Relaxed structures from a DFT study of Nb on Si's site at the Si core of the 30° Shockley partial in SiC (F-43m)

They can include metastable forms and reference structures, such as a clean host or a free molecule. Learned potentials proposed many of the starting structures, and made any amorphous part.

The defect in the dipole's cell (C288NbSi287, charge -1, net moment 1.9 μB), relaxed in r2SCAN:
576
Lattice="16.4965 -15.1155 0.7512 15.6266 15.1155 -0.6638 0 0 12.3218" pbc="T T T"
C 9.609 7.232 -0.282
Si 20.338 5.346 -0.167
C 20.321 7.226 -0.171
Si 11.408 7.847 -0.193
Si 22.09 7.862 -0.224
C 11.433 9.74 -0.167
Si 13.272 2.822 -0.096
C 13.223 4.708 -0.148
C 18.571 4.713 -0.128
Si 15.003 5.334 -0.127
C 14.988 7.222 -0.136
Si 16.767 7.848 -0.13
C 16.774 9.736 -0.102
Si 13.229 10.371 -0.104
Si 18.55 10.361 -0.12
C 18.573 12.247 -0.066
Si 11.668 0.299 0.04
C 13.306 12.263 -0.013
Si 15.089 12.899 -0.003
C 9.974 -0.363 0.116
Si 9.989 -2.251 0.232
Si 20.617 -2.189 0.171
C 24.336 -2.75 0.297
Si 8.252 -4.813 0.371
Si 24.317 -4.674 0.369
C 8.273 -2.993 0.365
C 6.462 -5.39 0.457
Si 4.709 -2.233 0.552
Si 26.176 -2.164 0.683
C 4.737 -0.337 0.663
Si 3.052 0.32 0.75
C 31.695 -0.319 0.856
Si 29.942 0.325 0.914
C 3.239 2.211 0.919
C 26.32 -0.274 0.986
Si 5.061 2.822 0.978
C 5.1 4.714 1.059
Si 26.525 2.912 1.157
C 26.543 4.779 1.182
Si 6.907 5.321 1.186
Si 8.71 7.875 1.232
C 7.369 -0.501 1.263
C 8.785 2.145 1.317
C 24.754 2.355 1.263
C 10.525 4.701 1.322
Si 22.991 5.393 1.293
C 22.981 7.26 1.301
Si 10.567 2.809 1.381
Si 21.268 2.846 1.4
C 15.903 4.709 1.421
C 21.233 4.73 1.365
Si 12.315 5.329 1.376
Si 17.676 5.337 1.413
C 12.307 7.22 1.359
C 17.658 7.222 1.406
Si 14.095 7.847 1.402
Si 19.432 7.849 1.38
C 14.112 9.738 1.434
C 19.432 9.73 1.402
C 23.091 -0.304 1.484
Si 19.596 0.319 1.544
C 14.179 2.192 1.467
C 19.513 2.205 1.46
Si 15.95 2.822 1.467
Si 15.898 10.367 1.451
C 15.949 12.258 1.521
Si 17.73 12.894 1.505
C 12.523 -0.326 1.618
C 17.841 -0.318 1.577
Si 9.003 0.269 1.572
Si 14.279 0.307 1.579
Si 24.731 0.535 1.601
C 14.409 -12.896 1.706
Si 16.191 -12.268 1.681
C 16.234 -10.379 1.737
Si 18.02 -9.752 1.746
Si 16.218 -4.718 1.738
C 16.168 -2.835 1.686
C 21.558 -2.821 1.747
Si 12.608 -2.21 1.707
Si 17.936 -2.204 1.678
Si 12.691 -9.729 1.789
C 12.69 -7.852 1.804
C 18.033 -7.863 1.767
Si 14.465 -7.228 1.77
Si 19.821 -7.237 1.798
C 14.444 -5.346 1.756
C 19.811 -5.346 1.775
Si 10.887 -4.732 1.821
Si 21.599 -4.71 1.818
C 10.853 -2.852 1.784
Si 7.361 -2.302 1.845
Si 23.337 -2.154 1.761
C 23.417 -7.884 1.912
Si 9.134 -7.243 1.903
C 9.122 -5.376 1.915
C 25.223 -5.326 1.95
Si 5.577 -4.763 2.013
C 5.591 -2.892 2.042
Si 27.03 -4.727 2.109
Si 5.8 0.275 2.118
C 27.077 -2.832 2.21
Si 28.897 -2.214 2.275
C 2.196 -0.326 2.285
Si 0.45 0.317 2.337
C 29.037 -0.318 2.431
Si 27.302 0.329 2.53
C 5.989 2.154 2.508
C 27.381 2.231 2.662
Si 25.658 5.392 2.742
Si 7.818 2.745 2.78
Si 23.888 2.951 2.831
C 7.814 4.664 2.762
C 23.874 4.803 2.821
Si 9.607 5.319 2.835
C 9.609 7.227 2.799
C 22.162 2.227 2.939
C 13.221 4.701 2.931
Si 20.339 5.349 2.913
C 14.989 7.22 2.944
C 20.322 7.231 2.909
Si 11.406 7.848 2.884
Si 22.092 7.869 2.857
C 11.426 9.745 2.906
Si 22.22 0.333 3.035
C 11.482 2.182 2.963
C 16.853 2.197 3.018
Si 13.266 2.814 2.986
Si 18.615 2.83 2.995
C 18.572 4.715 2.952
Si 15.002 5.331 2.954
Si 16.77 7.848 2.951
C 16.781 9.738 2.978
Si 13.22 10.368 2.974
Si 18.561 10.366 2.96
C 18.608 12.257 3.014
C 15.188 -0.322 3.123
C 20.483 -0.31 3.109
Si 11.585 0.301 3.132
Si 16.94 0.311 3.103
C 13.269 12.261 3.055
Si 15.066 12.896 3.072
C 17.064 -12.903 3.21
Si 18.859 -12.273 3.219
C 13.507 -2.841 3.245
C 18.851 -2.833 3.239
Si 15.266 -2.206 3.213
Si 20.625 -2.194 3.249
C 9.79 -0.344 3.217
Si 13.532 -12.261 3.265
C 13.567 -10.372 3.312
C 18.907 -10.383 3.287
Si 20.704 -9.762 3.339
Si 15.348 -9.746 3.287
C 15.354 -7.86 3.306
Si 17.136 -7.233 3.303
C 11.783 -5.356 3.346
C 17.119 -5.347 3.287
Si 13.55 -4.721 3.296
Si 18.9 -4.719 3.298
Si 9.945 -2.218 3.317
C 10.029 -7.861 3.418
C 20.722 -7.865 3.353
Si 11.8 -7.231 3.356
Si 22.517 -7.237 3.425
C 22.522 -5.329 3.387
C 24.331 -2.747 3.39
C 6.454 -5.372 3.539
Si 8.217 -4.733 3.458
Si 24.317 -4.676 3.452
C 8.179 -2.816 3.457
Si 4.772 -2.243 3.629
Si 26.179 -2.185 3.733
C 4.95 -0.35 3.719
Si 3.151 0.304 3.813
C 31.659 -0.323 3.939
Si 29.911 0.318 4.001
Si 24.77 0.528 3.963
C 3.263 2.198 3.993
C 26.417 -0.316 4.066
Si 5.076 2.81 4.051
C 5.105 4.707 4.131
Si 26.536 2.904 4.235
C 24.779 2.344 4.349
C 26.548 4.773 4.26
Si 6.908 5.317 4.263
Si 8.708 7.869 4.312
C 8.75 2.125 4.416
C 10.517 4.688 4.404
C 21.231 4.73 4.445
Si 22.989 5.392 4.378
C 12.306 7.209 4.433
C 22.98 7.259 4.38
C 14.181 2.192 4.545
C 19.509 2.205 4.54
Si 10.553 2.792 4.468
Si 15.951 2.822 4.547
Si 21.264 2.846 4.482
C 15.903 4.708 4.502
Si 12.312 5.32 4.454
Si 17.676 5.336 4.493
C 17.657 7.221 4.487
Si 14.093 7.843 4.48
Si 19.43 7.847 4.462
C 14.111 9.735 4.508
C 19.429 9.727 4.487
Si 15.896 10.365 4.527
C 23.19 -0.273 4.59
Si 14.282 0.306 4.641
Si 19.584 0.319 4.631
C 15.944 12.257 4.587
Si 17.729 12.894 4.573
C 12.53 -0.329 4.666
C 17.832 -0.319 4.66
C 14.397 -12.901 4.786
Si 16.182 -12.269 4.762
C 16.229 -10.38 4.818
Si 18.016 -9.751 4.827
C 18.031 -7.862 4.847
C 14.443 -5.347 4.838
Si 16.216 -4.72 4.819
C 10.854 -2.858 4.839
C 16.164 -2.836 4.765
C 21.565 -2.81 4.826
Si 12.608 -2.213 4.774
Si 17.93 -2.205 4.755
Si 8.93 0.261 4.824
Si 12.692 -9.732 4.869
C 12.69 -7.853 4.886
Si 14.464 -7.229 4.852
Si 19.82 -7.235 4.879
C 19.811 -5.343 4.856
Si 10.888 -4.736 4.887
Si 21.6 -4.705 4.898
Si 23.355 -2.143 4.852
C 23.416 -7.888 4.991
Si 9.133 -7.246 4.964
C 9.123 -5.38 4.96
C 25.218 -5.334 5.031
Si 5.573 -4.768 5.105
Si 7.338 -2.296 5.107
Si 27.025 -4.737 5.187
C 5.579 -2.901 5.155
C 27.061 -2.842 5.267
C 2.205 -0.324 5.327
Si 28.879 -2.215 5.357
Si 0.453 0.315 5.391
Si 5.722 0.291 5.372
C 29.006 -0.318 5.531
Si 27.249 0.333 5.625
C 5.956 2.176 5.607
C 7.34 -0.49 5.686
C 27.376 2.228 5.745
C 7.807 4.669 5.844
Si 25.653 5.392 5.819
Si 7.798 2.758 5.871
Si 23.893 2.905 5.9
C 23.878 4.779 5.896
Si 9.604 5.316 5.916
C 9.608 7.22 5.878
Si 22.089 7.861 5.937
C 11.498 2.183 6.042
C 22.157 2.227 6.014
C 13.223 4.706 6.013
C 18.57 4.713 6.034
Si 15.002 5.333 6.035
Si 20.337 5.346 5.994
C 14.987 7.221 6.025
C 20.32 7.225 5.99
Si 11.408 7.833 5.957
Si 16.766 7.847 6.032
C 11.433 9.715 5.969
Si 13.222 10.361 6.049
Si 18.55 10.361 6.041
Si 22.249 0.344 6.098
C 16.851 2.195 6.1
Si 13.272 2.821 6.065
Si 18.614 2.828 6.076
C 16.773 9.735 6.059
C 18.573 12.246 6.095
C 13.283 12.255 6.122
Si 15.076 12.895 6.145
C 15.171 -0.322 6.206
C 20.495 -0.306 6.171
Si 11.668 0.299 6.201
Si 16.932 0.309 6.185
C 17.065 -12.905 6.283
Si 13.527 -12.266 6.348
Si 18.862 -12.276 6.293
C 13.497 -2.837 6.327
C 18.838 -2.834 6.311
Si 15.261 -2.206 6.293
Si 20.605 -2.193 6.315
C 9.974 -0.364 6.277
C 13.565 -10.377 6.393
C 18.906 -10.387 6.362
Si 20.704 -9.769 6.416
Si 15.345 -9.749 6.369
C 15.352 -7.863 6.387
C 20.719 -7.872 6.432
Si 11.796 -7.229 6.436
Si 17.133 -7.235 6.384
C 11.774 -5.35 6.427
C 17.115 -5.35 6.366
Si 13.545 -4.719 6.377
Si 18.894 -4.72 6.376
Si 9.989 -2.252 6.393
C 10.02 -7.85 6.496
Si 22.513 -7.245 6.504
C 22.513 -5.337 6.467
Si 8.252 -4.814 6.532
Si 24.307 -4.686 6.532
C 8.273 -2.994 6.526
C 24.307 -2.762 6.468
C 6.462 -5.39 6.618
Si 4.709 -2.234 6.713
Si 26.145 -2.186 6.79
C 4.737 -0.338 6.824
Si 3.05 0.318 6.911
C 31.685 -0.323 7.013
C 26.305 -0.295 7.147
Si 29.93 0.317 7.069
C 3.237 2.208 7.08
Si 5.059 2.819 7.138
C 5.097 4.709 7.219
Si 26.521 2.899 7.307
C 26.541 4.771 7.337
Si 6.904 5.314 7.347
C 7.369 -0.502 7.424
C 24.75 2.345 7.425
Si 8.704 7.862 7.39
C 8.785 2.144 7.478
Si 10.566 2.807 7.542
C 10.525 4.699 7.484
C 21.233 4.729 7.525
Si 12.314 5.328 7.537
Si 22.991 5.391 7.45
C 12.305 7.219 7.519
C 22.981 7.258 7.459
Si 19.431 7.849 7.541
C 23.078 -0.31 7.646
C 14.179 2.193 7.629
C 19.512 2.204 7.62
Si 15.95 2.822 7.629
Si 21.267 2.845 7.559
C 15.902 4.709 7.583
Si 17.676 5.337 7.574
C 17.657 7.222 7.567
Si 14.092 7.847 7.563
C 14.107 9.739 7.592
C 19.431 9.73 7.563
Si 15.894 10.367 7.609
C 17.84 -0.32 7.737
Si 9.003 0.269 7.733
Si 14.279 0.307 7.74
Si 19.594 0.317 7.703
C 15.94 12.258 7.674
Si 17.724 12.894 7.662
Si 16.186 -12.272 7.84
C 16.166 -2.836 7.845
Si 17.933 -2.206 7.835
C 12.523 -0.326 7.779
Si 24.722 0.522 7.772
C 14.403 -12.903 7.863
C 16.229 -10.383 7.898
Si 18.016 -9.757 7.907
Si 12.688 -9.734 7.948
C 18.027 -7.869 7.927
Si 14.463 -7.23 7.931
C 19.797 -5.355 7.934
C 14.442 -5.348 7.916
Si 16.216 -4.72 7.898
C 10.854 -2.853 7.945
C 21.504 -2.831 7.884
Si 12.609 -2.21 7.868
Si 23.266 -2.176 7.899
C 12.688 -7.855 7.964
Si 19.813 -7.244 7.959
Si 10.887 -4.733 7.981
Si 21.578 -4.72 7.973
Si 7.36 -2.302 8.006
C 23.411 -7.894 8.073
Si 9.134 -7.245 8.063
C 9.123 -5.377 8.075
C 25.212 -5.346 8.107
Si 5.576 -4.763 8.174
Si 27.033 -4.772 8.243
C 5.591 -2.892 8.203
C 27.117 -2.909 8.242
Si 5.8 0.274 8.28
Si 28.893 -2.22 8.419
C 2.192 -0.327 8.444
Si 0.444 0.315 8.495
C 29.033 -0.323 8.59
Si 27.307 0.337 8.696
C 5.989 2.152 8.669
C 27.384 2.244 8.811
Si 7.818 2.744 8.942
C 7.813 4.662 8.924
Si 25.659 5.39 8.9
Si 23.883 2.957 8.988
C 23.873 4.808 8.979
Si 9.607 5.318 8.996
C 9.608 7.226 8.96
Si 11.405 7.847 9.047
Si 22.093 7.869 9.016
C 11.482 2.182 9.125
C 22.16 2.226 9.1
Si 13.265 2.816 9.148
C 13.219 4.704 9.094
C 18.573 4.714 9.113
Si 15.001 5.333 9.116
Si 20.34 5.349 9.074
C 14.988 7.222 9.106
C 20.323 7.23 9.07
Si 16.768 7.85 9.112
C 11.425 9.744 9.068
C 16.779 9.739 9.138
Si 13.219 10.371 9.135
Si 18.559 10.366 9.121
Si 22.214 0.333 9.194
C 16.854 2.196 9.179
Si 18.616 2.829 9.156
C 13.269 12.267 9.212
C 18.604 12.258 9.173
Si 15.065 12.898 9.229
C 15.189 -0.322 9.285
C 20.479 -0.312 9.27
Si 11.585 0.301 9.294
Si 16.941 0.31 9.264
C 17.06 -12.905 9.37
Si 13.531 -12.257 9.421
Si 18.856 -12.277 9.379
C 18.902 -10.388 9.448
Si 15.347 -9.746 9.448
C 17.114 -5.35 9.448
C 13.508 -2.841 9.407
C 18.839 -2.836 9.401
Si 15.268 -2.207 9.375
Si 20.608 -2.198 9.405
C 9.79 -0.343 9.378
C 13.568 -10.37 9.472
Si 20.698 -9.769 9.5
C 15.352 -7.861 9.467
C 20.711 -7.878 9.513
Si 11.801 -7.232 9.516
Si 17.133 -7.235 9.464
C 11.784 -5.356 9.506
C 22.49 -5.361 9.544
Si 13.551 -4.722 9.457
Si 18.893 -4.722 9.459
C 24.133 -2.816 9.477
Si 9.945 -2.218 9.478
C 10.03 -7.862 9.577
Si 22.502 -7.255 9.584
Si 8.217 -4.733 9.619
Si 24.271 -4.705 9.595
C 8.179 -2.816 9.618
C 6.455 -5.373 9.699
Si 4.77 -2.243 9.789
Nb 26.11 -2.178 9.907
C 4.949 -0.35 9.88
Si 3.149 0.304 9.973
C 31.659 -0.321 10.1
Si 24.765 0.562 10.148
Si 29.912 0.323 10.163
C 3.262 2.198 10.153
Si 5.075 2.81 10.212
C 26.449 -0.158 10.29
C 5.105 4.707 10.292
Si 26.54 2.908 10.396
C 26.55 4.778 10.421
Si 6.908 5.318 10.424
C 24.77 2.374 10.511
Si 22.99 5.394 10.539
C 22.98 7.26 10.54
Si 8.709 7.875 10.47
C 8.751 2.126 10.577
Si 10.553 2.794 10.63
Si 21.264 2.846 10.644
C 10.518 4.691 10.567
C 21.232 4.73 10.606
Si 12.312 5.325 10.618
C 12.304 7.218 10.6
C 17.657 7.221 10.647
Si 14.092 7.847 10.643
Si 19.431 7.848 10.622
C 19.428 9.728 10.647
C 14.181 2.193 10.706
C 19.51 2.204 10.701
Si 15.951 2.822 10.708
C 15.903 4.709 10.662
Si 17.676 5.336 10.654
C 14.109 9.74 10.671
Si 15.896 10.369 10.688
C 15.943 12.26 10.749
Si 17.728 12.896 10.733
C 12.53 -0.329 10.827
C 17.833 -0.32 10.823
C 23.186 -0.272 10.751
Si 14.283 0.307 10.802
Si 19.585 0.317 10.794
C 14.394 -12.896 10.945
Si 16.181 -12.268 10.921
C 16.166 -2.836 10.93
Si 12.609 -2.213 10.935
Si 17.933 -2.205 10.921
C 16.229 -10.379 10.979
Si 18.016 -9.751 10.988
Si 12.694 -9.728 11.03
C 12.691 -7.85 11.047
C 18.029 -7.863 11.008
Si 14.465 -7.227 11.013
Si 19.817 -7.238 11.04
C 14.443 -5.346 10.999
C 19.805 -5.347 11.018
Si 10.888 -4.736 11.048
Si 16.217 -4.719 10.981
C 10.855 -2.857 11
C 21.54 -2.816 10.994
Si 23.317 -2.15 10.998
Si 8.931 0.262 10.985
Si 9.134 -7.246 11.124
C 9.124 -5.38 11.121
Si 21.592 -4.713 11.059
C 23.416 -7.887 11.151
C 25.218 -5.316 11.184
Si 5.573 -4.768 11.266
C 5.578 -2.901 11.315
Si 7.338 -2.295 11.268
Si 27.036 -4.734 11.358
Si 28.927 -2.2 11.545
C 2.206 -0.323 11.488
Si 5.722 0.292 11.533
C 27.165 -2.848 11.557
Si 0.455 0.317 11.552
C 29.021 -0.302 11.703
C 7.34 -0.489 11.846
Si 27.275 0.392 11.824
C 5.957 2.178 11.768
C 27.39 2.269 11.924
Si 7.799 2.76 12.033
C 7.808 4.673 12.006
Si 25.655 5.395 11.982
Si 23.89 2.919 12.065
C 23.877 4.788 12.06
Si 9.605 5.323 12.077
C 11.499 2.184 12.203
C 22.159 2.229 12.177
Si 18.614 2.829 12.237
C 20.498 -0.304 12.336
Si 16.932 0.31 12.347
Si 22.251 0.345 12.262
C 16.852 2.196 12.261
C 17.065 -12.903 12.444
C 15.172 -0.321 12.367
Si 18.863 -12.274 12.453
Si 13.537 -12.249 12.513
C 18.908 -10.384 12.523
Si 15.35 -9.743 12.53
C 15.356 -7.858 12.548
Si 17.136 -7.232 12.546
C 17.119 -5.347 12.529
Si 13.546 -4.718 12.538
Si 18.898 -4.718 12.541
C 13.498 -2.836 12.488
C 18.847 -2.832 12.483
Si 15.262 -2.205 12.456
C 13.572 -10.365 12.555
Si 20.706 -9.766 12.577
C 20.723 -7.868 12.592
Si 11.797 -7.227 12.598
C 11.775 -5.349 12.588
C 22.521 -5.33 12.626
C 10.021 -7.848 12.658
Si 22.517 -7.239 12.664
